Calculated properties

With TPSS, we obtain for cubic Nb (Im-3m, #229) (-3% uniaxial strain along [110]) a density of states within about 0.2 eV of the Fermi level of 1.489 states/eV per atom and a mean Fermi velocity of 5.608 10⁵ m/s.
With DFT (PBE), we obtain for trigonal TaNb2C3 (P-3m1, #164) a density of states within about 0.2 eV of the Fermi level of 0.314 states/eV per atom.
With r2SCAN meta-GGA, we obtain for beta-MoB2 (R-3m) (+1.5% biaxial strain in the (0001) plane, other dimensions held) a density of states within about 0.2 eV of the Fermi level of 0.303 states/eV per atom, a Drude plasma energy (mean over directions) of 6.078 eV, a Drude plasma energy (in the basal plane) of 5.395 eV, a Drude plasma energy (along c) of 7.254 eV, a resistivity times mean free path, ρλ (mean over directions) of 9.286 10⁻¹⁶ Ω m² and a resistivity times mean free path, ρλ (in the basal plane) of 10.98 10⁻¹⁶ Ω m².
Calculations on antiperovskite AlSc3N with revPBE yield a density of states within about 0.2 eV of the Fermi level of 0.463 states/eV per atom.
With r2SCAN meta-GGA, we obtain for Au5Pd (R32) a density of states within about 0.2 eV of the Fermi level of 0.292 states/eV per atom, a Drude plasma energy (mean over directions) of 7.631 eV, a Drude plasma energy (in the basal plane) of 7.971 eV, a Drude plasma energy (along c) of 6.903 eV, a resistivity times mean free path, ρλ (mean over directions) of 9.638 10⁻¹⁶ Ω m² and a resistivity times mean free path, ρλ (in the basal plane) of 8.968 10⁻¹⁶ Ω m².
Calculations on cubic CuLi2Ge (F-43m, #216) (on the lattice of Li2AuGe) with DFT (PBEsol) yield a density of states within about 0.2 eV of the Fermi level of 0.290 states/eV per atom and a mean Fermi velocity of 8.685 10⁵ m/s.
Calculations on tetragonal NbTiC2 (P4/mmm, #123) with DFT (PBE) yield a density of states within about 0.2 eV of the Fermi level of 0.319 states/eV per atom and a mean Fermi velocity of 6.422 10⁵ m/s.
Calculations on D022 TaAl3 (I4/mmm) (at 6 GPa) with r2SCAN meta-GGA yield a density of states within about 0.2 eV of the Fermi level of 0.126 states/eV per atom.
Calculations on D022 VAl3 (I4/mmm) (+4.5% uniaxial strain along [110]) with DFT (PBEsol) (remark: doubtful) yield a density of states within about 0.2 eV of the Fermi level of 0.219 states/eV per atom.
With r2SCAN meta-GGA, we obtain for trigonal ZrHf2CN2 (P3m1, #156) a density of states within about 0.2 eV of the Fermi level of 0.259 states/eV per atom, a shear modulus (Hill average) of 180.1 GPa, a Young's modulus (Hill average) of 437.5 GPa, an elastic constant C11 of 493.1 GPa, an elastic constant C12 of 130.7 GPa and an elastic constant C13 of 148.6 GPa.
With DFT (PBEsol), we obtain for VNbN2 (P-6m2) a density of states within about 0.2 eV of the Fermi level of 0.156 states/eV per atom, a mean Fermi velocity of 2.428 10⁵ m/s, a Drude plasma energy (mean over directions) of 1.604 eV, a Drude plasma energy (in the basal plane) of 1.739 eV, a resistivity times mean free path, ρλ (mean over directions) of 51.17 10⁻¹⁶ Ω m² and a resistivity times mean free path, ρλ (in the basal plane) of 44.62 10⁻¹⁶ Ω m².
With DFT (PBE), we obtain for trigonal Sn2AuAg (P-3m1, #164) a density of states within about 0.2 eV of the Fermi level of 0.377 states/eV per atom and a mean Fermi velocity of 10.24 10⁵ m/s.
With DFT (PBEsol), we obtain for cubic CoB (Pm-3m, #221) a density of states within about 0.2 eV of the Fermi level of 0.411 states/eV per atom, a mean Fermi velocity of 2.995 10⁵ m/s, a shear modulus (Hill average) of 141.7 GPa, a Young's modulus (Hill average) of 374.6 GPa, an elastic constant C11 of 580.1 GPa and an elastic constant C12 of 235.5 GPa.
With DFT-LDA, we obtain for AuCu3-type In3Y (Pm-3m, #221) (+1.5% biaxial strain in the (001) plane) a density of states within about 0.2 eV of the Fermi level of 0.441 states/eV per atom, a mean Fermi velocity of 7.197 10⁵ m/s, an energy relative to the unstrained cell of 4.523 meV/atom and a mean in-plane stress, positive in tension of 2.027 GPa.
With DFT (PBE), we obtain for rock-salt TiC (Fm-3m) a density of states within about 0.2 eV of the Fermi level of 0.147 states/eV per atom, a Drude plasma energy (mean over directions) of 3.605 eV and a resistivity times mean free path, ρλ (mean over directions) of 23.41 10⁻¹⁶ Ω m².
Calculations on NaTl-type LiZn (Fd-3m) with DFT (PBEsol) yield a density of states within about 0.2 eV of the Fermi level of 0.305 states/eV per atom, a mean Fermi velocity of 10.14 10⁵ m/s, a shear modulus (Hill average) of 30.26 GPa, a Young's modulus (Hill average) of 75.11 GPa, an elastic constant C11 of 65.90 GPa and an elastic constant C12 of 39.52 GPa.
With DFT (PBEsol), we obtain for ZrTiSi (R3m) a density of states within about 0.2 eV of the Fermi level of 0.452 states/eV per atom, a mean Fermi velocity of 2.400 10⁵ m/s, a shear modulus (Hill average) of 34.20 GPa, a Young's modulus (Hill average) of 92.62 GPa, an elastic constant C11 of 122.4 GPa and an elastic constant C12 of 96.10 GPa.
With DFT (PBEsol), we obtain for cubic AsB3N4 (P-43m, #215) a density of states within about 0.2 eV of the Fermi level of 0.288 states/eV per atom.
Calculations on cubic LaSe (Fm-3m, #225) (on the lattice of LaTe) with DFT (PBE) yield a density of states within about 0.2 eV of the Fermi level of 0.669 states/eV per atom and a mean Fermi velocity of 6.794 10⁵ m/s.
With DFT (PBE), we obtain for B2 AuZn (Pm-3m) (+1% uniaxial strain along [111], other dimensions held) a density of states within about 0.2 eV of the Fermi level of 0.238 states/eV per atom, a mean Fermi velocity of 15.36 10⁵ m/s, a Drude plasma energy (mean over directions) of 9.425 eV, a Drude plasma energy (in the basal plane) of 9.395 eV, a Drude plasma energy (along c) of 9.483 eV and a resistivity times mean free path, ρλ (mean over directions) of 8.414 10⁻¹⁶ Ω m².
With rSCAN, we obtain for B2 ZnSc (Pm-3m, #221) a density of states within about 0.2 eV of the Fermi level of 0.741 states/eV per atom and a mean Fermi velocity of 4.295 10⁵ m/s.
Calculations on hexagonal MoP (P-6m2, #187) (at 2 GPa) with vdW-DF-C09 yield a density of states within about 0.2 eV of the Fermi level of 0.379 states/eV per atom and a mean Fermi velocity of 6.355 10⁵ m/s.
Calculations on CuAl (P2/m) with r2SCAN meta-GGA yield a density of states within about 0.2 eV of the Fermi level of 0.303 states/eV per atom.
Calculations on tetragonal IrO2 (P4_2/mnm, #136) (+1.2% biaxial strain in the (001) plane) with DFT (PBE) yield a density of states within about 0.2 eV of the Fermi level of 0.494 states/eV per atom.
Calculations on B1 ZrC (at 12 GPa) with PW91 yield a density of states within about 0.2 eV of the Fermi level of 0.146 states/eV per atom.
Calculations on AgAl (I41/amd) with DFT-LDA yield a density of states within about 0.2 eV of the Fermi level of 0.349 states/eV per atom and a mean Fermi velocity of 9.961 10⁵ m/s.
With DFT (PBE), we obtain for Hg2STe (R3m) a density of states within about 0.2 eV of the Fermi level of 0.079 states/eV per atom.
Calculations on hexagonal LaTe (P6_3/mmc, #194) with DFT (PBEsol) yield a density of states within about 0.2 eV of the Fermi level of 0.747 states/eV per atom, a Drude plasma energy (mean over directions) of 3.028 eV, a Drude plasma energy (in the basal plane) of 2.623 eV, a Drude plasma energy (along c) of 3.708 eV, a resistivity times mean free path, ρλ (mean over directions) of 22.91 10⁻¹⁶ Ω m² and a resistivity times mean free path, ρλ (in the basal plane) of 32.84 10⁻¹⁶ Ω m².
With vdW-DF-cx, we obtain for YNi2Si2 (I4/mmm) a density of states within about 0.2 eV of the Fermi level of 0.622 states/eV per atom.
With DFT (PBEsol), we obtain for CsAu2 (P6/mmm) a density of states within about 0.2 eV of the Fermi level of 0.215 states/eV per atom, a Drude plasma energy (mean over directions) of 3.890 eV, a Drude plasma energy (in the basal plane) of 4.680 eV, a Drude plasma energy (along c) of 1.259 eV, a resistivity times mean free path, ρλ (mean over directions) of 29.87 10⁻¹⁶ Ω m² and a resistivity times mean free path, ρλ (in the basal plane) of 20.87 10⁻¹⁶ Ω m².
Calculations on MgGeAs2 (P3m1) with r2SCAN meta-GGA yield a density of states within about 0.2 eV of the Fermi level of 0.166 states/eV per atom and a mean Fermi velocity of 2.716 10⁵ m/s.
With PBEsol+SOC, we obtain for white tin (Sn) a density of states within about 0.2 eV of the Fermi level of 0.464 states/eV per atom and a mean Fermi velocity of 12.73 10⁵ m/s.